DFT results

crystal & symmetry & system & theory & remark & result \\
\hline
CsB2TaO6 & Pmn21 & S substituting for O (site 1 of 4), 1 in 24 & optB88-vdW & doubtful: it includes the strain energy of another functional's geometry & energy of substitution 3.65 eV \\
Co3Ru3WTi & P-4m2 & - & LDA & - & density of states within about 0.4 eV of the Fermi energy 1.133 states/eV per atom \\
IrNi5 & P-62m & neutral Ni-on-Ir antisite, 36-atom cell, Ir-rich & BEEF-vdW & doubtful: it includes the strain energy of another functional's geometry & E_f -0.19 eV \\
HfTiSi2O8 & C222 & neutral O vacancy (site 2 of 3), 48-atom cell & HSE06 & - & calculated max. energy gap near EF 2.398 eV; calculated gap between the highest occupied and lowest unoccupied levels 2.398 eV \\
CdMgSeTe(11-20) & R3m & 11.0 Å thick & HISS+SOC & - & CBM depth below vacuum 3.40 eV \\
Mg2RbCsSb2 & P4mm & neutral Mg monovacancy (V_Mg), 24-atom simulation cell & r2SCAN & doubtful: the moment doesn't fit the electron count, so bands are partly filled on this k-mesh & net spin magnetisation per cell 1.5 Bohr magnetons; largest single-site spin moment (m_max) 0.214 Bohr magnetons \\
Zr3Se & - & (110)-oriented slab, approximately 8 Å thick, with Ti on the outermost Zr sites & PBEsol & - & average nearest-neighbor distance ⟨dNN⟩ 2.717 angstrom; thickness between the outermost atoms 5.621 angstrom; substituent–host nearest-neighbor distance in the film 2.642 angstrom \\
ZnSc4N3 & P6_3/mmc & Fe substitutional on Zn (Fe_Zn), 25% Fe doping & r2SCAN+rVV10 & - & density of states within about 0.4 eV of the Fermi energy 0.349 states/eV per atom; largest single-site spin moment (m_max) 2.996 Bohr magnetons \\
IrB2(100) & Pmmn & 7.8 Å thick & MS-PBEl & - & density of states within about 0.2 eV of the Fermi energy 0.212 states/eV per atom \\
Hg3CdMgS5 & R3m & Br substitutional on S (Br_S) (next to 1 Cd and 3 Hg), substituted fraction x = 1/20 & LDA & doubtful: it includes the strain energy of another functional's geometry & energy of substitution -0.01 eV \\
NiRhSi4 & R-3m & - & PBEsol & - & volume 14.0 Å3/atom \\
CuHf4P(101) & P4/mcc & 8.1 Å thick & PBEsol & - & surface formation energy 2.04 J/m^2 \\
Pd2TiZr(110) & P4/mmm & 10.8 Å thick & PBEsol & - & calculated band-gap energy 0.00 eV \\
L10 IrNb & - & Mn substitutional on Nb (Mn_Nb), substituted fraction x = 1/16 & PBEsol & - & energy of substitution 0.42 eV \\
InPtF6 & C2/m & Sn substitutional on In (Sn_In), substituted fraction x = 1/4 & vdW-DF & doubtful: it includes the strain energy of another functional's geometry & energy of substitution 0.20 eV \\
Si4CGe3 & Pmm2 & - & GFN1-xTB (tight binding) & - & density of states within about 0.4 eV of the Fermi energy 0.089 states/eV per atom \\
InLa4Cl5 & P-1 & S substitutional on Cl (S_Cl) (site 2 of 3), substituted fraction x = 1/20 & LDA & doubtful: it includes the strain energy of another functional's geometry & energy of substitution 0.02 eV \\
Ni2Se3(0001) & R-3c & 5.2 Å thick & HSE06 & doubtful: the cells may be in different spin or electronic states, so their differences needn't come from the stated change & E_vac − EF 5.88 eV \\
Zn2Hg4CdTe7 & Imm2 & Bi substitutional on Te (Bi_Te) (site 3 of 7), substituted fraction x = 1/14 & r2SCAN+D3(BJ)-ATM & - & calculated gap between the highest occupied and lowest unoccupied levels 0.000 eV \\
RuCo2Ni2Al5 & Amm2 & (010) surface, 4.0 Å film & vdW-DF2 & - & magnetization M 0.19 μB/atom \\
Pt2SnTiSe8 & C2/m & neutral Sn interstitial (Sn_i), 24-atom simulation cell & rVV10 & doubtful: it relaxed to a cell whose proportions differ from the given one's by over 8% & density of states within about 0.4 eV of the Fermi energy 0.295 states/eV per atom \\
Y8Ru & P-62m & neutral Y vacancy (14-fold site), 27-atom cell & SCAN+rVV10 & - & density of states within about 0.4 eV of the Fermi energy 1.251 states/eV per atom \\
NiZrTiSi3 & Pm & - & PBEsol & - & density of states within about 0.4 eV of the Fermi energy 0.605 states/eV per atom \\
NiCo2W & I-4m2 & - & SevenNet-0 (machine-learned potential) & - & lowest zone-center optical phonon frequency (negative if imaginary) 130.6 cm^-1 \\